Simulation summary

At the r²SCAN0 level, MgSSeZn in P-4m2, no. 115 (+1% biaxial strain in the (001) plane) shows a computed smallest direct gap of 4.229 eV.
According to r2SCAN, CdHgS3SeZn2 in Pm, no. 6 has an energy of formation of -0.72 eV/atom.
At the r2SCAN level, Na2HgSnS4 in I-4 shows a static permittivity of 10.0.
At the r2SCAN level, BaCaFeS6Sr in F-43m, no. 216 shows a volume of 23.6 Å³/atom.